First-principles data

r2SCAN meta-GGA gives Hf2TaIrO8 (Cmm2) a bulk modulus B0 of 250 GPa.